Calculated properties

Compound & Space group & System & Functional & Remark & Result & experiment \\
\hline
Nb3Ni & #223 & Fe incorporated on the Ni sublattice, 1/8 substitution & r2SCAN & - & substitution energy 0.67 eV & - \\
La4InTe3 & #139 & Pb incorporated on the In sublattice, 1/4 substitution & HISS & - & density of states within about 0.4 eV of the Fermi energy 0.326 states/eV per atom & - \\
CsH2N & P21/m & (010) surface, 10.4 Å film & HSE12s & - & ionization energy 3.75 eV & - \\
RbKSb2S4 & C2 & - & PBEsol & - & aggregate shear-wave velocity VS 1.546 km s⁻¹; Debye temperature from elastic constants 164.5 K & - \\
Sc2Rh4ZnSn & #166 & (10-10) surface, 3.8 Å thick film & optPBE-vdW & - & computed energy gap 0.00 eV & - \\
ordered In0.5Ga0.5Te & #156 & 2D form, 1L & HSEsol & - & computed energy gap 1.99 eV & - \\
PtPd3Ni4 & #139 & (1 0 0) surface, 5.7 Å thick film & PBEsol & - & electron work function 5.13 eV & - \\
V18Cu2NiP3 & #143 & - & vdW-DF2 & - & density of states within about 0.4 eV of the Fermi energy 1.158 states/eV per atom & - \\
CaIrPtSi2 & Cmme & - & LDA & - & density of states within about 0.4 eV of the Fermi energy 0.366 states/eV per atom & - \\
SrPdRhGe2 & #119 & neutral Ge on the Pd site, 25 atoms/cell & HSE06 & - & density of states within about 0.4 eV of the Fermi energy 0.421 states/eV per atom & - \\
ordered LaCuAl2.5Ga0.5 & #38 & - & PBEsol & - & volume 19.0 Å3/atom & - \\
SrIn2N2 & P63/mmc & (11-20) surface, 3.5 Å film & LDA & - & EA 2.28 eV & - \\
La2Zn4Ga3Sn & #115 & neutral B in an interstitial position, 30-atom supercell, elemental reference states & PBEsol & - & E_form 2.68 eV & - \\
1T-VSe2 & P-3m1 & Sc substituting for V, 1 in 9 & rVV10 & - & density of states within about 0.4 eV of the Fermi energy 0.668 states/eV per atom; DOS spin polarization near EF 46.64 %; net μ_spin per cell 7.404 Bohr magnetons; highest spin magnetic moment among all atomic sites 1.049 Bohr magnetons & - \\
VNi2Ga & #194 & neutral Ga vacancy, 32 atoms/cell & r2SCAN & - & density of states within about 0.4 eV of the Fermi energy 0.767 states/eV per atom & - \\
ordered ZrAuAl0.25Ga0.75 & #215 & - & MACE-MPA-0 (machine-learned potential) & - & Voigt–Reuss–Hill shear modulus 36.78 GPa; Young's modulus (Voigt–Reuss–Hill average) 99.13 GPa; elastic stiffness constant C11 152.1 GPa; elastic stiffness constant C12 86.78 GPa; elastic stiffness constant C44 39.82 GPa; isotropic Poisson ratio (VRH) 0.348 & - \\
ZrF4 & #68 & - & AM05 & doubtful & average electron effective mass 3.01 m_0 & - \\
Sb2Te3 & #164 & - & SCAN+rVV10 & - & computed energy gap 0.23 eV & Sb2Te3 (phase not stated): band gap 0.3 eV (thermal gap, slowly crystallized samples; zero gap also reported) \\
CuGa2AsSe2 & #36 & (1 1 0) surface, 11.9 Å thick film & HSE06 & - & mean nearest-neighbour distance 2.391 angstrom; extent of the slab's atomic coordinates along the surface normal 10.36 angstrom; shortest interatomic distance 2.350 angstrom & - \\
ordered Ba0.5Ca0.5Zn2O3 & #12 & - & rigid-ion Morse (force field) & - & Voigt–Reuss–Hill shear modulus 55.18 GPa; Young's modulus (Voigt–Reuss–Hill average) 144.1 GPa; max. Γ phonon freq. (computed cell) 697.1 1/cm; isotropic Poisson ratio (VRH) 0.305; longitudinal wave velocity of the polycrystalline aggregate 5.691 km s⁻¹; aggregate shear-wave velocity VS 3.012 km s⁻¹ & - \\
NaTaN2 & #122 & (1 1 0) surface, 15.0 Å thick film & HISS & - & ionization energy 4.71 eV & - \\
Ba2VPO7 & #8 & neutral H in an interstitial position, 33-atom supercell, elemental reference states & r2SCAN+rVV10 & - & E_form 0.23 eV & - \\
Pu2Ni2Sn & #127 & - & LDA & not the ground state & density of states within about 0.4 eV of the Fermi energy 2.731 states/eV per atom; DOS spin polarization near EF 77.36 %; highest spin magnetic moment among all atomic sites 4.897 Bohr magnetons & - \\
KRbCo4Se4 & Cmmm & - & HSE12s & doubtful & volume 23.1 Å3/atom & - \\